AM05 run on SiSn (space group No. 160) finished: density of states within about 0.2 eV of the Fermi level = 0.098 states/eV per atom
r2SCAN meta-GGA run on NbHf4N5 (space group No. 166) finished: density of states within about 0.2 eV of the Fermi level = 0.293 states/eV per atom
optB88-vdW run on Sn4SSe2Te (space group No. 6), cell parameters taken from Ge4SSe2Te (remark: doubtful) finished: density of states within about 0.2 eV of the Fermi level = 0.036 states/eV per atom
r2SCAN meta-GGA run on Ru (space group Fm-3m) finished: density of states within about 0.2 eV of the Fermi level = 1.038 states/eV per atom, mean Fermi velocity = 7.043 10⁵ m/s
DFT (PBEsol) run on TiSeTe, 2D slab, cell parameters taken from HfSeTe finished: density of states within about 0.2 eV of the Fermi level = 0.257 states/eV per atom
WC run on CuAg2Co (space group No. 187) finished: density of states within about 0.2 eV of the Fermi level = 0.786 states/eV per atom, mean Fermi velocity = 4.152 10⁵ m/s, spin polarisation near the Fermi level = -60.36 %, largest spin moment on one atom = 1.896 μB
DFT (PBE) run on CoMnRuSi (space group No. 216) finished: density of states within about 0.2 eV of the Fermi level = 0.539 states/eV per atom, mean Fermi velocity = 1.711 10⁵ m/s, spin polarisation near the Fermi level = 95.04 %, largest spin moment on one atom = 2.896 μB
r2SCAN meta-GGA run on Rb2WCl6 (space group Fm-3m), at 2 GPa finished: density of states within about 0.2 eV of the Fermi level = 1.103 states/eV per atom
AM05 run on VTiCN (space group No. 123) finished: density of states within about 0.2 eV of the Fermi level = 0.521 states/eV per atom, mean Fermi velocity = 4.993 10⁵ m/s
DFT-LDA run on Ni2Ge (space group P63/mmc), at 3 GPa finished: density of states within about 0.2 eV of the Fermi level = 0.585 states/eV per atom
DFT (PBE) run on Ni3Ru3Sc2C2 (space group No. 115), under biaxial strain of +2% in the (001) plane finished: density of states within about 0.2 eV of the Fermi level = 0.652 states/eV per atom, energy relative to the unstrained cell = 11.38 meV/atom, mean in-plane stress, positive in tension = 7.053 GPa
DFT (PBEsol) run on ZrCaGe2Si2 (space group No. 44) finished: density of states within about 0.2 eV of the Fermi level = 0.442 states/eV per atom
DFT (PBE) run on WMoN2 (space group P-3m1), on the lattice of TaMoN2 finished: density of states within about 0.2 eV of the Fermi level = 0.468 states/eV per atom
DFT (PBE) run on Fe2SbCl, 2D slab, cell parameters taken from Fe2AsCl finished: density of states within about 0.2 eV of the Fermi level = 0.397 states/eV per atom, spin polarisation near the Fermi level = 23.25 %, largest spin moment on one atom = 2.483 μB
r2SCAN meta-GGA run on Ni4Fe3 (space group No. 12), under biaxial strain of -3% in the (100) plane finished: density of states within about 0.2 eV of the Fermi level = 0.790 states/eV per atom, spin polarisation near the Fermi level = -64.51 %, largest spin moment on one atom = 2.937 μB
DFT-LDA run on PtSTe (space group No. 187) finished: density of states within about 0.2 eV of the Fermi level = 0.573 states/eV per atom